| compound | symmetry | case | functional | remark | result |
|---|---|---|---|---|---|
| Si dangling bond (backed by one Ge, one O and one Si) with added Cl near the interface of SiO2 on Si0.5Ge0.5(001) strained to Si | - | 0.7 Å into the Si0.5Ge0.5 from interface 2 | HISS | one site in one model; the site was built around H, so may be tight; a lower structure may be missing; not checked against measurements | passivation reaction energy (negative if exothermic) exchanging atoms with Cl2 molecules (Fermi level at mid-gap of Si0.5Ge0.5) -1.44 eV; passivation reaction energy (negative if exothermic) from HCl, releasing 1/2 H2 (Fermi level at mid-gap of Si0.5Ge0.5) -0.42 eV |
| hydroxylated h-La₂O₃(0001) (10.0 OH nm⁻²) | - | loss peak (mostly the O-H stretch of weakly hydrogen-bonded OH bonded to three La) in the infrared difference spectrum (after less before, reacting groups only, field normal to the surface, 20 cm-1 line width) of the step O-H* + HfCl4 → O-HfCl3* + HCl, 1.2 nm² cell | r2SCAN+rVV10 | not checked against measurements; one of several forms of this termination; the product may have lower forms | infrared intensity lost (per cell, as that of one line of the same height) 6.1 km/mol |
| single Br atom on free-standing single-layer 1H-MoS₂ with a monovacancy in the upper S plane | - | - | r2SCAN+rVV10 | barely checked against measurements | binding energy (at its deepest site, against the free atom, positive if bound) 2.70 eV; energy relative to ½ Br2 (at its deepest site) -1.55 eV; energy relative to an adatom on the pristine sheet (at its deepest site) -1.99 eV |
| parallel bilayer of CdI2-type PbBr2 midway between AbC AbC and AbC BcA stacking | - | sites lettered from the bottom, anions in capitals | rev-vdW-DF2 | not checked against measurements; sensitive to the choice of valence shells | energy relative to AbC AbC stacking 20.72 meV per unit cell; interlayer spacing between the facing atomic planes 3.138 Å |
| monoclinic (P21/c) ZrO2 with Nd on 6.25% of the cation sites and compensating vacancies on 1.56% of the O sites | - | clamped to the polar phase's (111) plane at +2% biaxial strain, in its own lowest orientation, one quasi-random Zr30Nd2O63 cell | DFT-PBEsol | not checked against measurements | energy relative to the polar Pca21 film -9.1 meV per formula unit |
| wurtzite AlN | P63mc | As on Al's site, net spin 1 μB at charge +1 and 0 μB at charge 0 | DD-r2SCAN | one charge is never the lowest (negative U); such values missed their lab check | vertical emission energy if radiative (electron capture at charge +1) 1.69 eV; vertical photoionization energy (electron release from charge 0) 4.69 eV; vertical emission energy if radiative (hole capture at charge 0) 1.96 eV; vertical photoionization energy (hole release from charge +1) 4.96 eV |
| C substituting for O, with H added, near the a-SiO₂/a-InGaZnO₄ interface | - | 1.7 Å into the amorphous InGaZnO4 from interface 1 | DFT (r2SCAN) | one site in one model; one charge is only metastable; the passivant doesn't stay bonded at the defect; includes a wider rearrangement of the stack; the same calculation in HSE06 missed its lab check | transition level above valence band of amorphous InGaZnO4 (+3/+2) 2.19 eV |
| amorphous InZnO_x (In/Zn = 1/3) | - | O atom (bonded to 1 In and 3 Zn; to 1 In and 2 Zn without the defect; 3.93 Å from the defect) at interstitial H (charge +1; as a hydroxyl; nearest metals Zn at 2.2 Å, Zn at 2.3 Å, Zn at 2.5 Å, Zn at 2.7 Å and Zn at 2.7 Å) | HSE06 on r2SCAN geometries | such values missed their lab check; a learned potential made the glass | quadrupole coupling C_Q of ¹⁷O 3.72 MHz |
| gas-phase reaction MoH₃Cl₂ + H₂ → MoH₄Cl + HCl | - | - | CCSD(T)//ωB97X-D3(BJ) | the same calculation in ωB97M-V missed its lab check on transition metals' reaction enthalpies | reaction enthalpy at 298 K 145.8 kJ/mol |
| NbAl3 | I4/mmm | Fe on Al's site, the lowest of the inequivalent sites, rich limits set by the pure elements or spontaneous vacancies, ignoring other compounds | PBEsol on r2SCAN geometries | not checked against measurements | solution energy (Nb-rich, Fe from bulk Fe) 0.83 eV; solution energy (Al-rich, Fe from bulk Fe) 1.40 eV |
| Sc(Me-amd)3 adsorbed on Al/Sc-terminated Al3Sc(111) precovered with 2.5 CH3CH(CH2)CH3 per nm² | - | 2.03 nm² cell, Me-amd: N,N'-dimethylacetamidinate | optB88-vdW//rev-vdW-DF2 | the same calculation in rev-vdW-DF2 missed its lab check on clean surfaces | adsorption energy (negative if bound) -2.28 eV; change in adsorption energy from the clean surface (positive if weaker) 0.50 eV |
| interstitial Rh in phosphosilicate glass, one P to every eight Si | - | mean over cells' lowest sites | DD-PBE0 on r2SCAN geometries | not checked against measurements; the glass is a bond-switching model | transition level above valence band (+3/+2) 0.97 eV; transition level above valence band (+2/+1) 3.23 eV; transition level above valence band (+1/0) 6.35 eV; transition level above valence band (0/-1) 6.89 eV |
| low-density non-crystalline InGaZnO₄ (mass density 5.24 g/cm³) | - | hydroxyl's O at interstitial H (charge +1) | r2SCAN with half a core hole | such values missed their lab check; a learned potential made the glass; some sites aren't minima in HSE06; some sites include a lasting rearrangement of the glass | shift of the onset of the O K-edge absorption (relative to the same atom without the defect, highest of 36 sites) 2.92 eV; scatter (1σ) of the shift of the onset of the O K-edge absorption (over 36 sites) 0.35 eV; shift of the onset of the O K-edge absorption (relative to the same atom without the defect, mean over the 5 sites where it's bonded to 1 Ga and 1 Zn) 1.93 eV; shift of the onset of the O K-edge absorption (relative to the same atom without the defect, mean over the 4 sites where it's bonded to 2 In) 2.04 eV; shift of the onset of the O K-edge absorption (relative to the same atom without the defect, mean over the 6 sites where it's bonded to 2 In and 1 Zn) 2.19 eV; shift of the onset of the O K-edge absorption (relative to the same atom without the defect, mean over the 5 sites where it's bonded to 1 In and 1 Ga) 2.44 eV |
| InP | F-43m | ordered alloy formed by replacing 1 out of every 8 In atoms with Ge, neutral In7GeP8 cell of symmetry F-43m, in shear on (111) along [11-2], other stresses relaxed | HSE06 on r2SCAN geometries | not checked against measurements; earlier instabilities weren't tested | ideal shear strength (estimated at r2SCAN's peak strain) 4.16 GPa |
| Zn on Hf's site near the interface of amorphous HfO2 on amorphous InGaZn4O7 | - | 1.0 Å into the amorphous HfO2 from interface 2, at a site bonded to 7 O | HISS | one site in one model; includes a wider rearrangement of the stack; involves a charge at which the stack's own anions bond to each other; the same calculation in HSE06 missed its lab check | effective correlation energy U (charge 0) 0.99 eV |
| gaseous AlH2(OiPr) | - | name: dihydrido(isopropoxo)aluminium | binary-encounter-Bethe (BEB) theory on G0W0 levels//ωB97X-D3(BJ) | not checked against measurements | total electron-impact ionization cross section at 100 eV 13.7 Å²; total electron-impact ionization cross section at 200 eV 10.8 Å²; total electron-impact ionization cross section at 500 eV 6.29 Å²; total electron-impact ionization cross section at 1000 eV 3.80 Å² |
| monoclinic (P21/c) Hf0.25Zr0.75O2 with Si on 3.12% of the cation sites | - | stress-free, one quasi-random Zr24Hf7SiO64 cell | r2SCAN+rVV10 | not checked against measurements | shortest edge of the pseudocubic cell 5.143 Å; middle edge of the pseudocubic cell 5.178 Å; longest edge of the pseudocubic cell 5.328 Å |
| GaN (P63mc) with Hg on 1.39% of the Ga sites (6.1×10²⁰ cm⁻³) | - | periodic array of neutral dopants, at the undoped r2SCAN lattice, no spin-orbit coupling | TASK on r2SCAN geometries | not checked against measurements; its carriers are neither clearly free nor bound | magnetic moment per dopant 0.98 μB; magnetic moment on Hg 0.07 μB; magnetic moment on Hg's neighbors 0.43 μB |
| amorphous In-Ga-Zn oxide (In:Ga:Zn = 1:4:1) | - | Ga atom (bonded to 6 O; 3.61 Å from the defect) at interstitial H (charge -1; as a hydroxyl; nearest metals Ga at 2.5 Å, Ga at 2.6 Å, In at 2.8 Å, Ga at 2.8 Å and Ga at 3.6 Å) | DFT (r2SCAN) | such values missed their lab check; a learned potential made the glass; metals trap two of the electrons, and in HSE06 such forms are almost never as stable as charge +1 | quadrupole coupling C_Q of ⁷¹Ga -22.7 MHz; field-gradient asymmetry η 0.30 |
| amorphous InZnO_x (In/Zn = 1/2) | - | O atom (bonded to 4 Zn; 3.91 Å from the defect) at interstitial H (charge -1; as a hydroxyl; nearest metals Zn at 2.2 Å, Zn at 2.2 Å, Zn at 2.6 Å, In at 2.7 Å and In at 2.9 Å) | DFT (r2SCAN) | not checked against measurements; a learned potential made the glass; it may ionize in a larger cell; metals trap two of the electrons, and in HSE06 such forms are almost never as stable as charge +1; without the cell's charged background, about 0.2 eV higher per unit of positive charge; with the core hole its sign may differ | initial-state O 1s binding-energy shift (relative to its element's mean in the defect-free film) -0.08 eV; initial-state O 1s binding-energy shift (relative to the same atom without the defect) 0.12 eV |
| amorphous HfAl2O5 | - | one Ar atom, at one cell's bottleneck, in a ring of 4 Al, 1 Hf and 5 O atoms, centred 1.89 Å from the nearest atom of the undisturbed glass, closest contact Ar to Al 2.35 Å, at the transition state | r2SCAN+rVV10 | a learned potential made the glass; bonds of the glass change; one of the path's saddles is unconfirmed, so the barrier may be too low | harmonic wavenumber of the guest with the glass held still (highest mode) 350 cm-1; harmonic wavenumber of the guest with the glass held still (2nd highest mode) 270 cm-1 |
| rutile SnO₂ | - | complex of Al substituting for Sn and Al substituting for Sn, charge -1, spin 1/2, about Cs symmetry, nucleus: Sn with 6 O at 2.06 to 2.09 Å, 4.67 Å from the atom with the most spin | hybrid DFT (HSE06) | the isotropic part lacks core polarization | principal ¹¹⁹Sn hyperfine value (smallest in size) 17.6 MHz; principal ¹¹⁹Sn hyperfine value (middle in size) 17.6 MHz; principal ¹¹⁹Sn hyperfine value (largest in size) 19.1 MHz |
| the reaction SiH2I2* → SiHI2* + H* on Co/Si-terminated CoSi(100) precovered with 1.3 iPr-amd per nm² | - | 1.56 nm² cell, iPr-amd: N,N'-diisopropylacetamidinate | harmonic transition-state theory on rev-vdW-DF2 | this method missed its lab check on clean surfaces' barriers; a bond is so stretched that an adsorbate may be little more than its pieces | log10 of the backward rate constant in s⁻¹ (300 °C, per site at unit coverages) 5.1 |
| monoclinic Ga₂O₃ | - | complex of In substituting for Ga and a missing O atom, charge +1, spin 1/2, on the Ga site with 4 O at a mean 1.84 Å and the O site with 3 Ga at a mean 1.91 Å, about Cs symmetry, nucleus: O with 2 Ga at 1.82 to 1.92 Å and 1 In at 2.05 Å, 2.05 Å from the atom with the most spin, mean of 2 alike | DD-PBE0 on HSE06 geometries | this charge is never the stable one | isotropic ¹⁷O hyperfine coupling a -31.8 MHz; axial ¹⁷O hyperfine coupling b (A∥ = a + 2b) -10.4 MHz; quadrupole coupling eQVzz/h of ¹⁷O 6.57 MHz; net spin on the atom (in its Voronoi cell) 0.060 electrons |
| gaseous Co(CO)2(NO)(NMe3) | - | name: dicarbonyl(nitrosyl)(trimethylamine)cobalt | ωB97M-V without VV10//ωB97X-D3(BJ) | spin-contaminated | dipole moment 4.98 D |
| monoclinic HfO2 | P21/c | Nb on Hf's site next to Si on Hf's site, charge 0, spin 1/2, about C1 symmetry, nucleus: O with 2 Hf at 2.04 to 2.10 Å and 1 Nb at 2.07 Å, 2.07 Å from the atom with the most spin | hybrid DFT (HSE06) | - | principal ¹⁷O hyperfine value (smallest in size) -3.48 MHz; principal ¹⁷O hyperfine value (middle in size) 6.05 MHz; principal ¹⁷O hyperfine value (largest in size) 7.70 MHz; core-polarization part of the isotropic ¹⁷O hyperfine coupling 1.22 MHz |
| WCl₅ on α-cristobalite SiO₂ (101) with 4.9 CH₃ groups bonded to Si per square nanometre | - | coverage 0.61 per nm², reacted: split into WCH3Cl4 (with CH3 from the surface, unbound) and Cl (on Si), 1 W-Cl bond opened | HSE06-D3//r2SCAN+rVV10 | not checked against measurements; other products may be lower | reactive adsorption energy from the gas (negative if exothermic) -0.62 eV |
| quartz-type GeO₂ | - | Ni in an interstitial position, in the lowest form on its migration path | hybrid DFT (HSE06) | a rival form or path lies close; not checked against measurements | relaxation volume (charge +2, Fermi level at the valence band top) 0.1 Å³; relaxation volume (charge +2, Fermi level at the conduction band bottom) 18.0 Å³ |
| Cl diffusion along the coincidence interface of Mo(001) with TiN(001) | - | matched at 8:9 surface cells, rotated by 45°, TiN strained by -0.7% and -0.7% | DFT (r2SCAN) | this method missed its lab check; an idealized interface | energy of the substitutional Cl above the most stable state of Cl there 0.00 eV; energy of the pair of substitutional Cl and a vacancy on Mo sites above the most stable state of Cl there 0.38 eV; energy of the Cl interstitial or interstitialcy above the most stable state of Cl there 1.30 eV |
| amorphous InZnO_x (In/Zn = 2/1) | - | O atom (bonded to 4 In at 2.13 to 2.41 Å) (the higher in coupling of 2 such), defect-free, quenched sample 7 | DFT (r2SCAN) | such values missed their lab check; a learned potential made the glass | quadrupole coupling C_Q of ¹⁷O 1.87 MHz; field-gradient asymmetry η 0.51 |
| bare W(110) surface | - | ordered monolayer of the carboxylic acid C7H6O2 (R-COOH → RCOO* + ½ H2, R = phenyl), 4.04 molecules per nm², 2 per cell | rev-vdW-DF2 | this kind of calculation missed its lab check; such changes were mostly too negative; a carboxylate has bent over, and binds through its carbon too; a ring has leant over, and binds through its carbons | change in work function on coating -1.57 eV |
| Ge(100)-(2×1), with one OH and one H on each dimer, and every OH on the same side of the row | - | surface O atom (bonded to H, and to Hf of the adsorbate; donating an H bond to Cl; level with the adsorbate-free surface's top heavy atom) beside reacted HfCl4 (split into Cl3HHfO (with OH from the slab, on O) and Cl (on Ge)), coverage 0.78 per nm² | r2SCAN on r2SCAN+rVV10 geometries | other products may be lower | Bader charge of O (ground state) -1.27 e; Bader charge of O (with the core hole, counting its charge) -0.83 e |